Computed values

rutile SnO2 (space group P42/mnm), Mn on Sn's site, charge 0, spin 3/2, about D2h symmetry, nucleus: Sn with 6 O at 2.06 to 2.09 Å, 3.69 Å from the atom with the most spin, mean of 4 alike
functional: DD-PBE0 on HSE06 geometries
remark: the isotropic part lacks core polarization
isotropic ¹¹⁹Sn hyperfine coupling a: -22.9 MHz
axial ¹¹⁹Sn hyperfine coupling b (A∥ = a + 2b): -0.79 MHz